Within r2SCAN meta-GGA, Hf1 Mo1 Ni1 Ti1(110) surface [#216] (4.4-Å-thick slab) is found to have a work function Φ of 4.04 eV. The (010) surface plane of orthorhombic gersdorffite (NiAsS) (5.6-Å-thick slab) was studied in DFT-LDA, where its work function Φ equals 4.83 eV. As2 Mn3 O2 Sr2(100) surface [#139] (5.8-Å-thick slab) was studied in HSE06 hybrid DFT (remark: doubtful), where its work function Φ equals 3.02 eV. A 2D slab of Hf2 Pb1 S4 Te4 Zr1 was studied in r2SCAN meta-GGA, where its work function Φ equals 5.83 eV. Cu1 P2 Zr1(100) surface [#129] (5.3-Å-thick slab) was studied in HSE06 hybrid DFT, where its work function Φ equals 4.64 eV. Within r²SCAN+D3(BJ)-ATM, the (100) surface of La2Y2Ge2O [I4/mmm] (4.5 Å film) is found to have a work function Φ of 2.97 eV. The (001) surface of Pt2Pd5 [C2/m] (18.2 Å film) was studied in r2SCAN meta-GGA, where its work function Φ equals 4.73 eV. Within DFT-LDA, Ir1 Nb1 Ti1 V1(110) surface [#216] (6.5-Å-thick slab) is found to have a work function Φ of 4.20 eV.